ordered SrZr0.5Ti0.5O3 in I4/m, P(O) (6-fold site), 1 of 24 replaced
functional: DFT (PBEsol)
lattice constant a: 5.652 Å
lattice constant c: 8.300 Å
mean distance from the doped site to its 2 nearest neighbours: 2.398 Å
change in volume per atom: 4.193 %

ordered Hf0.5Zr0.5TaSi2 in Pmm2, +2% biaxial epitaxial strain on (001), i.e. {10-10} referred to the hexagonal parent cell
functional: DFT (PBEsol)
density of states within about 0.4 eV of the Fermi level: 0.464 states/eV per atom

In3AlGa2S3Se3 in Cm, freestanding sheet, 3 ML
functional: PBE0@PBE
remark: doubtful: differences from other cells or methods may come from unequal k-meshes, smearings or other settings
electron affinity: 3.7 eV

HfTiO4 in C2/m, (001) surface, 19.4 Å film
functional: r2SCAN meta-GGA
mean distance to the nearest neighbour: 1.900 Å
distance between the film's outermost nuclei: 17.74 Å
shortest distance between two atoms: 1.791 Å

PdTiMoS6 in Cm, Sb(S) (site 4 of 6), 1 of 18 replaced
functional: PBE+D3(BJ)
substitution energy: 0.8 eV

Y2InN3 in I4/mmm, Sn substituting for In, 1 in 5
functional: WC
remark: doubtful: it includes the strain energy of another functional's geometry
substitution energy: 0.7 eV

cubic Laves phase ZrV2, Ta(V), x_Ta = 25%
functional: WC
remark: doubtful
density of states within about 0.4 eV of the Fermi level: 1.714 states/eV per atom

Mg3Zn4O7 in R3m, neutral V(Mg) (site 1 of 3), 42-atom simulation cell, with respect to the elemental phases
functional: vdW-DF-cx
remark: doubtful: it includes the strain energy of another functional's geometry
formation energy: 8.8 eV

InTe, Sn substituting for In in a sheet, 1 in 18
functional: DFT-LDA
remark: doubtful
net spin moment of the cell: 0.491 μB
largest spin moment on one atom: 0.066 μB

Cr3Si-type Mo3Al, neutral Mo(Al), Mo-rich case, periodic cell with 32 atoms
functional: PET-OMAD-S (machine-learned potential)
formation energy: 0.6 eV

Ta2WPtSi3Ge in Pm
functional: DFT (PBE)
formation energy: -0.1 eV/atom

niobium monophosphide(110) surface in I41md, d_slab = 3.5 Å
functional: DFT (PBE)
surface energy: 2.1 J/m2

ordered In0.75Al0.25N in Pm
functional: PET-OMAD-S (machine-learned potential)
volume: 14 Å³/atom

columbium carbide in I4/mmm, neutral V(C), -0.8% biaxial strain in the (001) plane, 32-atom supercell
functional: DFT (PBEsol)
density of states within about 0.4 eV of the Fermi level: 0.368 states/eV per atom

6R-plumbous iodide, freestanding sheet, 1 monolayer
functional: revPBE+D3(BJ)
hole mass (harmonic mean over directions): 1.127 m_e

Al2InGa3As4N2 in Cm
functional: DFT (PBEsol)
hole mass (harmonic mean over directions): 0.503 m_e
shear modulus (Hill average): 48.03 GPa
Young's modulus (Hill average): 122.8 GPa
highest zone-centre vibration of the computed cell: 684.3 cm⁻¹
energy of mixing from Al2InGa3As6 and Al2InGa3N6 in the P31m structure: 112.7 meV/atom
Poisson's ratio (Hill average): 0.278